r²SCAN predicts that NaCd2GaO4 [I-42m] has a theoretical density of 5.455 g/cm^3, a ⟨d_NN⟩ of 1.998 Å, an a-axis lattice constant of 5.215 Å and an average distance from the Na site to its 4 nearest neighbors of 2.335 Å.

r²SCAN predicts that Hf5Pd3 [P4/mmm] has a theoretical density of 13.18 g/cm^3, a ⟨d_NN⟩ of 2.870 Å, an a-axis lattice constant of 3.267 Å, a lattice constant c of 14.30 Å and a mean first-shell distance ⟨R⟩ for the Pd site of 2.991 Å.

PBEsol predicts that Ba4Zn3Bi3 [Cm] has a theoretical density of 6.737 g/cm^3, a ⟨d_NN⟩ of 2.986 Å, an a-axis lattice constant of 8.833 Å, a unit-cell parameter b of 10.30 Å, a lattice constant c of 8.007 Å and a β angle of the conventional unit cell of 111.7 deg.

r²SCAN predicts that LaCoZnGa2 [I-4m2] has a theoretical density of 7.086 g/cm^3, a ⟨d_NN⟩ of 2.655 Å, an a-axis lattice constant of 4.281 Å, a lattice constant c of 10.30 Å and an average distance from the Co site to its 4 nearest neighbors of 2.497 Å.

HSE06 gives K3TaSe3S [Cm] a theoretical density of 3.529 g/cm^3, a ⟨d_NN⟩ of 2.710 Å, an a-axis lattice constant of 8.138 Å, a unit-cell parameter b of 10.60 Å, a lattice constant c of 6.641 Å and a β angle of the conventional unit cell of 111.3 deg.

r²SCAN gives TiTaCN [R-3m] a theoretical density of 10.16 g/cm^3, a ⟨d_NN⟩ of 2.167 Å, an a-axis lattice constant of 3.083 Å, a lattice constant c of 30.36 Å and an average distance from the Ta site to its 6 nearest neighbors of 2.193 Å.

r²SCAN predicts that Ca2MgBiAs [Cmc21] has a theoretical density of 4.624 g/cm^3, a ⟨d_NN⟩ of 2.898 Å, an a-axis lattice constant of 4.523 Å, a unit-cell parameter b of 17.41 Å, a lattice constant c of 7.085 Å and an average distance from the Bi site to its 6 nearest neighbors of 3.121 Å.

r²SCAN gives Nb [Fddd] a theoretical density of 8.429 g/cm^3, a ⟨d_NN⟩ of 2.748 Å, an a-axis lattice constant of 2.748 Å, a unit-cell parameter b of 5.396 Å, a lattice constant c of 9.876 Å and a minimum pair distance r_min around Nb sites of 2.748 Å. Measurements on Nb (Im-3m) find a density of 8.55 g/cm³ (298 K).

r²SCAN predicts that Ta2V2CN [P3m1] has a theoretical density of 11.13 g/cm^3, a ⟨d_NN⟩ of 2.077 Å, an a-axis lattice constant of 3.006 Å, a lattice constant c of 9.337 Å and an average distance from the V site to its 3 nearest neighbors of 2.034 Å.

r²SCAN predicts that MoIr2Zn [P4/mmm] has a theoretical density of 15.95 g/cm^3, a ⟨d_NN⟩ of 2.670 Å, an a-axis lattice constant of 2.814 Å, a lattice constant c of 7.177 Å and an average distance from the Ir site to its 12 nearest neighbors of 2.724 Å.

HSE06 gives LuScV2O8 [I-4m2] a theoretical density of 5.084 g/cm^3, a ⟨d_NN⟩ of 1.778 Å, an a-axis lattice constant of 6.916 Å, a lattice constant c of 6.142 Å, an avg. distance from Sc to its 8 NNs of 2.266 Å and an avg. distance from Lu to its 8 NNs of 2.315 Å.

r²SCAN predicts that Ca2AuAl7 [P4mm] has a theoretical density of 3.785 g/cm^3, a ⟨d_NN⟩ of 2.713 Å, an a-axis lattice constant of 4.215 Å, a lattice constant c of 11.51 Å and an average distance from the Au site to its 5 nearest neighbors of 2.584 Å.

r2SCAN+D3(BJ) gives W2NbS3Se3 [Cm] a theoretical density of 7.471 g/cm^3, a ⟨d_NN⟩ of 2.453 Å, an a-axis lattice constant of 17.14 Å, a unit-cell parameter b of 3.298 Å, a lattice constant c of 6.548 Å and a β angle of the conventional unit cell of 107.5 deg.

r²SCAN predicts that Co2Sn3 [P-3m1] has a theoretical density of 8.993 g/cm^3, a ⟨d_NN⟩ of 2.622 Å, an a-axis lattice constant of 4.397 Å, a lattice constant c of 5.226 Å and a mean first-shell distance ⟨R⟩ for the Sn site of 2.841 Å.

r²SCAN predicts that MoZr2C3 [P3m1] has a theoretical density of 5.763 g/cm^3, a ⟨d_NN⟩ of 2.071 Å, an a-axis lattice constant of 3.489 Å, a lattice constant c of 8.593 Å and an average distance from the Zr site to its 4 nearest neighbors of 2.197 Å.

PBEsol predicts that GaAl2Sb3 [Imm2] has a theoretical density of 4.683 g/cm^3, a ⟨d_NN⟩ of 2.652 Å, an a-axis lattice constant of 4.342 Å, a unit-cell parameter b of 13.02 Å, a lattice constant c of 6.133 Å and an average distance from the Sb site to its 4 nearest neighbors of 2.658 Å.

r²SCAN predicts that In2Al2N3As [C2] has a theoretical density of 5.468 g/cm^3, a ⟨d_NN⟩ of 2.039 Å, an a-axis lattice constant of 10.57 Å, a unit-cell parameter b of 5.023 Å, a lattice constant c of 5.073 Å and a β angle of the conventional unit cell of 115.4 deg.

r²SCAN predicts that Ta2AgCu [P4mm] has a theoretical density of 13.54 g/cm^3, a ⟨d_NN⟩ of 2.740 Å, an a-axis lattice constant of 3.322 Å, a lattice constant c of 5.928 Å and an average distance from the Ta site to its 14 nearest neighbors of 2.971 Å.

r2SCAN+D3(BJ) predicts that Hf2TeSeS8 [P-1] has a theoretical density of 4.986 g/cm^3, a ⟨d_NN⟩ of 2.537 Å, an a-axis lattice constant of 6.887 Å, a unit-cell parameter b of 6.917 Å, a lattice constant c of 7.293 Å and an avg. distance from Te to its 6 NNs of 2.629 Å.

r²SCAN gives K2AcLaO4 [P2/m] a theoretical density of 5.446 g/cm^3, a ⟨d_NN⟩ of 2.584 Å, an a-axis lattice constant of 6.560 Å, a unit-cell parameter b of 3.785 Å, a lattice constant c of 6.614 Å and a β angle of the conventional unit cell of 109.3 deg.

r²SCAN gives Nb5W3 [P4/mmm] a theoretical density of 12.34 g/cm^3, a ⟨d_NN⟩ of 2.786 Å, an a-axis lattice constant of 3.238 Å, a lattice constant c of 13.04 Å and a mean first-shell distance ⟨R⟩ for the Nb site of 2.980 Å.

r²SCAN gives Hg2Mn2S3Te [Pm] a theoretical density of 6.133 g/cm^3, a ⟨d_NN⟩ of 2.459 Å, an a-axis lattice constant of 6.359 Å, a unit-cell parameter b of 4.002 Å, a lattice constant c of 7.820 Å and a β angle of the conventional unit cell of 91.56 deg.

r²SCAN gives RhIr2Al3 [P4/mmm] a theoretical density of 11.80 g/cm^3, a ⟨d_NN⟩ of 2.583 Å, an a-axis lattice constant of 2.988 Å, a lattice constant c of 8.961 Å and an average distance from the Ir site to its 8 nearest neighbors of 2.594 Å.

r²SCAN predicts that Cu2SnSiAs4 [I-42m] has a theoretical density of 5.428 g/cm^3, a ⟨d_NN⟩ of 2.402 Å, an a-axis lattice constant of 5.467 Å, a lattice constant c of 11.74 Å and an avg. distance from Cu to its 4 NNs of 2.374 Å.

HSE06 predicts that Cu2Ga2TeS3 [C2] has a theoretical density of 4.865 g/cm^3, a ⟨d_NN⟩ of 2.349 Å, an a-axis lattice constant of 12.15 Å, a unit-cell parameter b of 5.519 Å, a lattice constant c of 5.571 Å and a β angle of the conventional unit cell of 116.4 deg.

r²SCAN predicts that Sn3Bi2Se6 [P-31m] has a theoretical density of 6.339 g/cm^3, a ⟨d_NN⟩ of 2.982 Å, an a-axis lattice constant of 7.158 Å, a lattice constant c of 7.368 Å and an avg. distance from Bi to its 6 NNs of 2.966 Å. Experiment gives Sn3Bi2Se6 (orthorhombic) a density of 6.883 g/cm³ (calculated from X-ray cell).

r²SCAN gives Sc3InY2N6 [P3m1] a theoretical density of 5.592 g/cm^3, a ⟨d_NN⟩ of 2.315 Å, an a-axis lattice constant of 3.306 Å, a lattice constant c of 16.05 Å and an average distance from the Y site to its 6 nearest neighbors of 2.385 Å.

PBEsol gives Ga2AlN2As [Cm] a theoretical density of 5.292 g/cm^3, a ⟨d_NN⟩ of 2.015 Å, an a-axis lattice constant of 11.37 Å, a unit-cell parameter b of 3.395 Å, a lattice constant c of 4.804 Å and a β angle of the conventional unit cell of 114.2 deg.

PBEsol gives Sc3In2N5 [Immm] a theoretical density of 6.169 g/cm^3, a ⟨d_NN⟩ of 2.242 Å, an a-axis lattice constant of 3.224 Å, a unit-cell parameter b of 4.544 Å, a lattice constant c of 15.97 Å and an average distance from the In site to its 6 nearest neighbors of 2.301 Å.

r²SCAN predicts that CsLiPbF6 [P312] has a theoretical density of 4.455 g/cm^3, a ⟨d_NN⟩ of 2.162 Å, an a-axis lattice constant of 5.494 Å, a lattice constant c of 6.573 Å and an average distance from the Li site to its 6 nearest neighbors of 2.055 Å.

r²SCAN gives MgAl2Te4 [I-4] a theoretical density of 4.243 g/cm^3, a ⟨d_NN⟩ of 2.660 Å, an a-axis lattice constant of 6.241 Å, a lattice constant c of 11.83 Å and an average distance from the Mg site to its 4 nearest neighbors of 2.810 Å.

r²SCAN predicts that Ag2CuPS4 [I-4] has a theoretical density of 4.568 g/cm^3, a ⟨d_NN⟩ of 2.222 Å, an a-axis lattice constant of 5.645 Å, a lattice constant c of 10.01 Å and an average distance from the P site to its 4 nearest neighbors of 2.072 Å.